Calculations on Ta2PdS6 (C2/m) with r2SCAN+rVV10 yield an abs. cross section per particle volume (small sphere in water, 400–700 nm) of 7.3 μm²/μm³ and an abs. cross section per particle volume (small sphere in water, 700–1350 nm) of 3.9 μm²/μm³. Calculations on the zirconium niobium selenide ZrNbSe₄ (P2/m) with r2SCAN+rVV10 yield an abs. cross section per particle volume (small sphere in water, 400–700 nm) of 18 μm²/μm³ and an abs. cross section per particle volume (small sphere in water, 700–1350 nm) of 7.0 μm²/μm³. With r²SCAN, we obtain for Ag₂AuIn intermetallic (F4̄3m) an abs. cross section per particle volume (small sphere in water, 400–700 nm) of 23 μm²/μm³ and an abs. cross section per particle volume (small sphere in water, 700–1350 nm) of 1.1 μm²/μm³. Calculations on TiV₂Cr intermetallic (P4/mmm) with r²SCAN yield an abs. cross section per particle volume (small sphere in water, 400–700 nm) of 9.1 μm²/μm³ and an abs. cross section per particle volume (small sphere in water, 700–1350 nm) of 6.2 μm²/μm³. With r²SCAN, we obtain for the rhodium zinc germanide Rh₄Zn₅Ge (C2/m) an abs. cross section per particle volume (small sphere in water, 400–700 nm) of 18 μm²/μm³ and an abs. cross section per particle volume (small sphere in water, 700–1350 nm) of 5.6 μm²/μm³. With r²SCAN, we obtain for VFe₂ intermetallic (I4/mmm) an abs. cross section per particle volume (small sphere in water, 400–700 nm) of 9.1 μm²/μm³ and an abs. cross section per particle volume (small sphere in water, 700–1350 nm) of 5.0 μm²/μm³. Calculations on Zr₂Au₃ intermetallic (I4/mmm) with r²SCAN yield an abs. cross section per particle volume (small sphere in water, 400–700 nm) of 14 μm²/μm³ and an abs. cross section per particle volume (small sphere in water, 700–1350 nm) of 5.8 μm²/μm³. Calculations on the vanadium tungsten germanide V₁₂WGe₃ (Pmmm) with r²SCAN yield an abs. cross section per particle volume (small sphere in water, 400–700 nm) of 11 μm²/μm³ and an abs. cross section per particle volume (small sphere in water, 700–1350 nm) of 3.3 μm²/μm³. Calculations on CaZnAl intermetallic (Imm2) with r²SCAN yield an abs. cross section per particle volume (small sphere in water, 400–700 nm) of 18 μm²/μm³ and an abs. cross section per particle volume (small sphere in water, 700–1350 nm) of 4.8 μm²/μm³. With r²SCAN, we obtain for TiPdAuZn intermetallic (F4̄3m) an abs. cross section per particle volume (small sphere in water, 400–700 nm) of 16 μm²/μm³ and an abs. cross section per particle volume (small sphere in water, 700–1350 nm) of 7.6 μm²/μm³. With r²SCAN, we obtain for Mg8CuZn2 (C2/m) an abs. cross section per particle volume (small sphere in water, 400–700 nm) of 6.9 μm²/μm³ and an abs. cross section per particle volume (small sphere in water, 700–1350 nm) of 2.2 μm²/μm³. With r²SCAN, we obtain for CuAuAl intermetallic (C2/m) an abs. cross section per particle volume (small sphere in water, 400–700 nm) of 22 μm²/μm³ and an abs. cross section per particle volume (small sphere in water, 700–1350 nm) of 2.7 μm²/μm³.